With RPBE on rescaled r2SCAN geometries, we obtain for He$_{\mathrm{i}}$ in Ta (space group Im$\bar{3}$m, #229) (in equilibrium with helium at 1 bar, assuming no compound precipitates) (remark: not checked against measurements) a log10 of the equilibrium concentration of dissolved He in atoms per host atom at 100 °C of -55.1, a log10 of the equilibrium concentration of dissolved He in atoms per host atom at 400 °C of -33.0 and a log10 of the equilibrium concentration of dissolved He in atoms per host atom at 800 °C of -22.7.